When orthorhombic lanthanum palladium germanide (La3PdGe3) (Imm2) is calculated with r2SCAN, the electrons per atom (filled shells, La 5d) is 2.1, the band centre from the Fermi level (filled shells, La 5d) is -2.00 eV, the electrons per atom (filled shells, La 4f) is 0.2, the band centre from the Fermi level (filled shells, La 4f) is -1.52 eV, the electrons per atom (filled shells, Pd 4d) is 9.2 and the band centre from the Fermi level (filled shells, Pd 4d) is -3.45 eV.
When BaAu2Si (I-42d) is calculated with r2SCAN, the field gradient Vzz (Ba) is 7.98 ×10²¹ V/m², the field gradient's asymmetry (Ba) is 0.00, the quadrupole coupling size (Ba) is 45.5 MHz, the highest NQR line (Ba) is 22.8 MHz, the field gradient Vzz (Si) is -1.51 ×10²¹ V/m² and the field gradient's asymmetry (Si) is 0.00.
We ran r2SCAN+rVV10 on monoclinic C16H13BN2 (P21) and found that its nearest neighbours (H–N) is 1.01 Å, its nearest neighbours (C–H) is 1.08 Å, its nearest neighbours (C–C) is 1.37 Å and its nearest neighbours (B–N) is 1.42 Å.
When triclinic magnesium nickel cobalt oxide (MgNiCo2O6) (P-1) is calculated with r2SCAN+U, the elastic constant (C11) is 336 GPa, the elastic constant (C12) is 51.9 GPa, the elastic constant (C13) is 57.5 GPa, the elastic constant (C22) is 150 GPa, the elastic constant (C23) is 70.9 GPa and the elastic constant (C33) is 232 GPa.
We ran r2SCAN on orthorhombic intermetallic EuPdPt (Imma) and found that its sizes of spin moments (with spin-orbit coupling, Eu) is 6.79 μB and its net spin moment (with spin-orbit coupling) is 7.00 μB per formula unit.
When tetragonal palladium copper gallium arsenide (Pd4CuGaAs) (P4/mmm) is calculated with r2SCAN, the interband ε2 (3 eV) is 10 and the interband ε2 (5 eV) is 6.5.
When triclinic aluminum chromium sulfide (Al2CrS4) (P-1) is calculated with HSE06, the computed band gap is 2.11 eV.
We ran r2SCAN on orthorhombic tungsten nickel boride (WNiB) (Pnma) and found that its elastic constant (C44) is 209 GPa, its elastic constant (C55) is 184 GPa and its elastic constant (C66) is 223 GPa.
We ran r2SCAN on rhombohedral NaGaNb(PO4)3 (R3c) and found that its mean Bader basin volume (Na) is 9.5 Å³, its mean Bader basin volume (Ga) is 6.6 Å³, its mean Bader basin volume (Nb) is 8.8 Å³, its mean Bader basin volume (P) is 2.8 Å³ and its mean Bader basin volume (O) is 16.3 Å³.
We ran r2SCAN shifted to the HSE06 gap on monoclinic calcium aluminum ruthenium oxide (Ca2AlRuO6) (C2/m) and found that its computed onset above band gap is 0.02 eV, its onset of direct absorption at 10 per μm is 2.59 eV, its direct absorption at 589 nm is 0.00 per μm and its efficiency of an ideal solar cell 0.5 μm thick by direct absorption is 11.6 %.
When tetragonal intermetallic V2Ni9Zn (P4/mmm) is calculated with r2SCAN, the colour CIELAB (L*) is 87, the colour CIELAB (a*) is -1, the colour CIELAB (b*) is 0.00 and the colour CIELAB (C*) is 1.
When orthorhombic barium palladium antimonide (BaPd3Sb) (Imma) is calculated with r2SCAN, the formation energy is -0.70 eV per atom.
We ran r2SCAN on rhombohedral magnesium indium gallium oxide (MgInGaO4) (R3m) and found that its electrons per atom (filled shells, Ga 4p) is 0.8, its band centre from the valence band top (filled shells, Ga 4p) is -3.38 eV, its electrons per atom (filled shells, O 2p) is 5.1 and its band centre from the valence band top (filled shells, O 2p) is -1.79 eV.
We ran r2SCAN on hexagonal molybdenum iron silicide (Mo2Fe3Si) (P63/mmc) and found that its resistivity times mean free path along worst axis is 20.2 ×10⁻¹⁶ Ω m² and its spin polarisation of current is 19 %.
When K2MnSi3O8 (P1) is calculated with r2SCAN+U, the site moments (Mn) is 4.05 μB.
We ran r2SCAN on hexagonal intermetallic Y3NiAg2In3 (P-62m) and found that its volume is 22.1 Å³ per atom.